a-Al2O3 with OH coverage of 7.2 nm⁻², surface Al atom (bonded to 4 O, and to C of the adsorbate; 1.6 Å below the adsorbate-free surface's top heavy atom) beside adsorbed MgCp2 (with a ligand detached from its metal), coverage 0.90 × 10¹⁴ cm⁻² by r2SCAN+rVV10 (remark: one small patch, and a learned potential made the glass; the surface is metastable, as it has a lower form; partly dissociated, with a bond stretched by over 18%; a bond of the surface opens) → shortest Al–O bond length 1.87 Å, largest bond length d(Al–O) 1.96 Å, Al–C(ads) bond length 2.08 Å